* SiO2 on (001)-oriented Si, Si dangling bond (backed by three Si, a centre of the Pb family) near the interface, 0.9 Å into the Si from interface 1, total charge 0, reaction: Si• + H2 → Si-H + H: r2SCAN + transition-state theory with a kT/h prefactor (remark: one path at one site in one model; the released atom ends up bonded, not free; the same calculation in HSE06 missed its lab check) log10 of the zero-point-corrected forward rate per second (at 125 °C) 8.2, log10 of the zero-point-corrected forward rate per second (at 400 °C) 10.4
* near-interface Si dangling bond with three C back-bonds at SiO2/4H-SiC(11-20), 0.8 Å into the 4H-SiC from interface 1, total charge 0, reaction: Si-H + H2O → Si-OH + H2: HISS + transition-state theory with a kT/h prefactor (remark: one path at one site in one model; more than one step, with one saddle converged; the reactants have a lower arrangement; not checked against measurements) log10 of the zero-point-corrected forward rate per second (at 125 °C) -7.4, log10 of the zero-point-corrected forward rate per second (at 400 °C) 1.1
* a Si dangling bond (backed by one Ge, one O and one Si) near the interface of SiO2 on Si0.5Ge0.5(001) strained to Si, 0.7 Å into the Si0.5Ge0.5 from interface 2, total charge -1, reaction: Si-H + H in a bond of the channel → bare Si + H2: HISS + transition-state theory with a kT/h prefactor (remark: one path at one site in one model; the bonds that change differ from those named; the same calculation in HSE06 missed its lab check) log10 of the zero-point-corrected forward rate per second (at 125 °C) -3.5, log10 of the zero-point-corrected forward rate per second (at 400 °C) 3.5
* near-interface V_O, amorphous SiO2 on 1L MoS2, 2.5 Å into the amorphous SiO2 from interface 1, total charge 0, reaction: Si-Si + HCl → Si-Cl + H-Si: HSE06+D3(BJ) + transition-state theory with a kT/h prefactor (remark: one path at one site in one model; not checked against measurements) log10 of the zero-point-corrected forward rate per second (at 125 °C) 1.8, log10 of the zero-point-corrected forward rate per second (at 400 °C) 6.6, log10 of the zero-point-corrected reverse rate per second (at 125 °C) -23.5, log10 of the zero-point-corrected reverse rate per second (at 400 °C) -8.4
* V_O near the SiO2/GaN interface on the polar faces of GaN, 6.1 Å into the amorphous SiO2 from interface 1, the Ga face, (0001), of GaN against SiO2, total charge 0, reaction: Si-Si + HF → Si-F + H-Si: HISS + transition-state theory with a kT/h prefactor (remark: one path at one site in one model; may include a change elsewhere in the stack; not checked against measurements) log10 of the zero-point-corrected forward rate per second (at 125 °C) 0.2, log10 of the zero-point-corrected forward rate per second (at 400 °C) 5.6, log10 of the zero-point-corrected reverse rate per second (at 125 °C) -40.4, log10 of the zero-point-corrected reverse rate per second (at 400 °C) -18.4
* •As(Ga2As) dangling bond near the Al2O3/GaAs(001) interface with As termination, 1.2 Å into the GaAs from interface 1, the upper As-terminated (001) face of GaAs against Al2O3, total charge 0, reaction: As• + H2O → As-OH + H: HSE06 + transition-state theory with a kT/h prefactor (remark: one path at one site in one model; the released atom ends up bonded, not free; not checked against measurements) log10 of the zero-point-corrected forward rate per second (at 125 °C) 2.9, log10 of the zero-point-corrected forward rate per second (at 400 °C) 7.2, log10 of the zero-point-corrected reverse rate per second (at 125 °C) 0.8, log10 of the zero-point-corrected reverse rate per second (at 400 °C) 6.0